First-principles data

gas-phase DEA reaction RhF$_{2}$Cl + e⁻ → RhFCl + F⁻
functional: PBE0-D3(BJ)//ωB97X-D3(BJ)
remark: not checked against measurements
thermochemical threshold at 0 K: -0.35 eV

gas-phase reaction Mo(NtBu)2(NMe2)2 + H2 → Mo(NtBu)2H(NMe2) + HNMe2
functional: ωB97M(2)//PBE0-D3(BJ)
remark: not checked against measurements
reaction enthalpy at 298 K: 47.5 kJ/mol

free-standing wurtzite (P6_3mc) ZnO(10-10) slab with 6 cation layers, 2×1 cell, with 1 H2O taken up on each face per 34 Å² cell
functional: r2SCAN+rVV10
remark: not checked against measurements
effective coordination number in cation layer 1 from the surface, averaged over both faces: 3.7
effective coordination number in cation layer 2 from the surface, averaged over both faces: 4.0
effective coordination number in cation layer 3 from the surface, averaged over both faces: 4.0

electron-impact ion-pair formation from gas-phase SiHCl$_{2}$Br giving SiCl$_{2}$Br⁺ and H⁻
functional: B2GP-PLYP-D3(BJ)//ωB97X-D3(BJ)
remark: not checked against measurements
thermochemical threshold at 0 K: 10.97 eV

hydroxylated m-HfO$_{2}$(-111) with terminal and bridging OH coverages of 2.3 and 2.3 nm⁻², O atom (bonded to C, and to Hf of the surface; O-C 1.27 Å, O-surface Hf 2.20 Å) of intact adsorbed CoCp(CO)2, coverage 0.76 per nm²
functional: PBEsol ΔSCF on r2SCAN+rVV10 geometries
remark: its lab check passed, but had no case like this; a bond of the surface opens
BE(O 1s) relative to E$_{vac}$ of the surface prior to adsorption (single-line experimental calibration): 536.54 eV
oxygen 1s core-electron binding energy shift (ΔCEBE) from the same level in the substrate: 1.19 eV

threefold-coordinated Ge atom with one dangling bond and three O neighbours, near the interface between GeO$_{2}$ and Ge(001), 3.7 Å into the amorphous GeO2 from interface 2, total charge 0, reaction: Ge-H + HF → Ge-F + H2
functional: HISS
remark: one path at one site in one model; not checked against measurements
E$_{a}$ (forward): 2.00 eV
energy of the transition state relative to the final state: 1.96 eV
total-energy change from initial to final state: 0.04 eV

gas-phase dissociative ionization e⁻ + SiEt(NMe2)3 → SiEt(NMe2)2 + NMe2⁺ + 2 e⁻
functional: ωB97M-V//ωB97X-D3(BJ)
remark: not checked against measurements; a ground state's spin is unsure; the ion is taken intact, though it has a lower isomer
thermochemical threshold at 0 K: 13.06 eV

CuAl (C2/m, No. 12), silicon replacing aluminum, the 4i Al site whose nearest neighbor is Cu at 2.50 Å, cell with β = 125°
functional: r2SCAN
remark: not checked against measurements
formation energy relative to the most stable Si site in the extreme Cu-rich limit, where a native defect has zero formation energy: 0.12 eV
formation energy relative to the most stable Si site in the extreme Al-rich limit, where a native defect has zero formation energy: 0.29 eV
ΔE$_{f}$ relative to the most stable Si site (midpoint chemical potentials): 0.12 eV

InGaZnO$_{4}$ (P2/m, No. 10), defect pair of tin replacing indium and an oxygen vacancy, with its cations ordered, on the In site with 6 O neighbours at a mean 2.19 Å and the O site with 1 Ga + 3 In neighbours at a mean 2.15 Å, net spin 0 μB at charge +3 and 1 μB at charge +2, in a metastable form at charge +2
functional: DD-r2SCAN
remark: one charge is never the lowest (negative U); the pair isn't bound at some charges; one vibration describes it poorly; from an extrapolated curve; such values missed their lab check
HR factor, q = +2, starting at the q = +3 geometry: 43

short-circuited TiN(111)/Al$_{0.67}$Sc$_{0.33}$N(0001)/TiN(111) capacitor with a wurtzite film and Ti-terminated electrodes, 8 cation planes thick, ordered alloy with zigzag chains of the rarer cation, at +2% biaxial strain, rock-salt TiN strained to fit the film, abrupt single-domain model
functional: LDA on r2SCAN+rVV10 geometries
remark: the same calculation in r2SCAN+rVV10 missed its lab check; a band edge may be pinned at the Fermi level; includes any change in the interface's bonding
Δφ$_{Bn}$ on switching P from pointing toward the electrode to pointing away from it: -0.90 eV

formation of Si(NH$_{2}$)$_{3}$(ONH$_{2}$) and SiH$_{3}$(NHSiH$_{3}$) from NH$_{2}$OH and Si(NH$_{2}$)$_{3}$(N(SiH$_{3}$)$_{2}$) in an aqueous medium, undissociated molecules at 1 mol/L in pure water, no explicit solvent
functional: PBE0-D3(BJ)/SMD//B3LYP-D4
remark: checked against only a few measurements
Gibbs free energy of reaction at 25 °C: -22.2 kJ/mol

clean p(2×2) Ge(100) with tilted (buckled) surface dimers and adsorbed SiH$_{3}$Cl, coverage 0.78 per nm², reacted: split into SiH3 (on Ge) and Cl (on Ge), 1 Si-Cl bond opened
functional: r2SCAN+rVV10
remark: this method missed its lab check; other products may be lower
adsorption energy of the reacted state relative to the gas-phase molecule (negative if exothermic): -1.51 eV

interstitial H in amorphous In-Ga-Zn oxide (In:Ga:Zn = 4:2:3), 168-atom sample no. 2
functional: r2SCAN
remark: a learned potential made the glass; not checked against measurements; the RPA puts such levels lower in energy; the trap may ionise in a larger cell
(+1/-1) charge transition level below the conduction band minimum, between the most stable site of each charge state: -1.04 eV

Ir(111)/Pca2_1-Hf$_{0.5}$Zr$_{0.5}$O$_{2}$(111)/Ir(111) junction in short circuit, 4 cation planes thick, ordered alloy, fcc Ir strained to fit the film, abrupt single-domain model, polarization counted from cubic fluorite, planes counted from the interface that the polarization points away from
functional: r2SCAN+rVV10
remark: not checked against measurements
layer-resolved out-of-plane cation–anion polar shift (cation layer 1): 0.14 Å
layer-resolved out-of-plane cation–anion polar shift (cation layer 2): 0.19 Å
layer-resolved out-of-plane cation–anion polar shift (cation layer 3): 0.17 Å
layer-resolved out-of-plane cation–anion polar shift (cation layer 4): 0.24 Å

gas-phase dissociation AcOMe → CH3CO + OCH3, parent molecule: methyl acetate
functional: CCSD(T)//ωB97X-D3(BJ)
remark: not checked against measurements
bond dissociation energy at 0 K: 4.27 eV

Nb$_{5}$Pd$_{4}$As$_{4}$ (I4/m, No. 87), r2SCAN structure
functional: LAK + Boltzmann transport with a constant relaxation time
remark: the same calculation in r2SCAN missed its lab check on Hall coefficients for a constant mean free path
ordinary Hall coefficient for B ∥ a and ω$_{cτ}$ ≪ 1 at 295 K (R$_{H}$ < 0 for electrons): 1.85 ×10⁻¹⁰ m³/C
low-field ordinary Hall coefficient R$_{H}$ at 295 K for B ∥ c: 16.1 ×10⁻¹⁰ m³/C
ordinary R$_{H}$ at 295 K (low-field limit, directional average, negative if electron-like): 6.59 ×10⁻¹⁰ m³/C